First-principles data

Within TASK, Li₂TlPO₄ (I-42m, #121) is found to have a calculated smallest direct gap of 5.392 eV.

Ba2HgIn (Fm-3m) was studied in HSE06, where its calculated band gap equals 0.00 eV.